Calculated properties

Compound, System, Method, Remark, Result
"m-ZrO2 (001) slab in vacuum (P21/c, 4 cation layers)", bare, r²SCAN+rVV10, not checked against measurements; the k-mesh can miss a band edge, "electron affinity E_vac − E_C (bulk E_C, avg. of both faces) 3.50 eV"
T-phase (P42/nmc) HfO2 (112) film with 8 layers of metal ions and vacuum on both sides, "indexed on a 3.6 × 3.6 × 5.2 Å cell, 2×1 cell, bare", one-shot HSE06 on r²SCAN+rVV10 orbitals and geometries, not checked against measurements; it may have no barrier to the lower form; only metastable; the k-mesh can miss a band edge, "electron affinity E_vac − E_C (bulk E_C, avg. of both faces) 1.62 eV"
a free-standing (100) film of 6 cation layers cut from polar orthorhombic (Pca21) Hf0.5Zr0.5O2, "polar axis c, Hf and Zr in alternate planes, with 1 × (O replaced by 2 F) on each face per 26 Å² cell", one-shot HSE06 on r²SCAN+rVV10 orbitals and geometries, not checked against measurements; the k-mesh can miss a band edge, "electron affinity (EA) based on the bulk conduction band edge, on the face with positive polarisation charge 3.16 eV; electron affinity from the bulk CBM at the negative polar surface 3.36 eV"